HSE06 ΔSCF on r2SCAN+rVV10 geometries run on α-cristobalite SiO2(101) with 4.9 single silanols per nm², surface O atom (bonded to Si, and to Al of the adsorbate; 0.3 Å below the adsorbate-free surface's top heavy atom) beside the adsorbed product of the step O-AlMe(OiPr)* + H → O-Al(OiPr)* + CH4 (earlier: AlMe2(OiPr) monomer binds at O-H and loses Me as CH4), coverage 0.61 per nm² (remark: its lab check passed, but had no case like this; the product may have lower forms) finished: O 1s core-electron binding energy (CEBE) from the adsorbate-free substrate's vacuum level on a scale anchored to one measured line = 536.73 eV, binding energy offset of the oxygen 1s photoemission peak from the substrate's own peak = -1.22 eV
HSE06 ΔSCF on r2SCAN+rVV10 geometries run on hydroxyl-covered monoclinic HfO2(-111) with OH densities of 2.3 nm⁻² (terminal) and 2.3 nm⁻² (bridging), O atom (in C6H15O3Si; bonded to C and Si) of the adsorbed product of the step O-H* + Si(OEt)4 → O-Si(OEt)3* + EtOH, coverage 0.76 per nm² (remark: its lab check passed, but had no case like this; the product may have lower forms) finished: O 1s core-electron binding energy (CEBE) from the adsorbate-free substrate's vacuum level on a scale anchored to one measured line = 536.40 eV, binding energy offset of the oxygen 1s photoemission peak from the substrate's own peak = 1.20 eV
HSE06 ΔSCF on r2SCAN+rVV10 geometries run on pristine α-Al2O3(0001), O atom (bonded to H and C; donating an H bond to O) of intact adsorbed hexafluoroacetylacetone (enol), coverage 0.73 per nm² (remark: its lab check passed, but had no case like this; at best metastable, as a reacted form is lower; a bond of the surface opens) finished: O 1s core-electron binding energy (CEBE) from the adsorbate-free substrate's vacuum level on a scale anchored to one measured line = 538.69 eV, binding energy offset of the oxygen 1s photoemission peak from the substrate's own peak = 3.45 eV